Calculated properties

compound; space group; functional; remark; static εr
GaAlAs2; P3m1; PBEsol; doubtful; 13.5